DFT results

We ran r2SCAN meta-GGA on a neutral beryllium vacancy (V$_{\mathrm{Be}}$) (site 2 of 2) in BeZnSe$_2$ (Cm) (32 atoms per supercell) and found that its average outward movement of the atoms coordinating the defect site is 0.028 Å and its largest atomic shift in the host crystal is 0.086 Å.
We ran HISS on a neutral bismuth vacancy (V$_{\mathrm{Bi}}$) (site 3 of 3) in Sr$_4$Sn$_2$Bi$_5$ (P$\bar{1}$) (33 atoms per supercell) and found that its mean density of states in a window of roughly ±0.4 eV centred on E$_F$ is 0.345 states/eV per atom.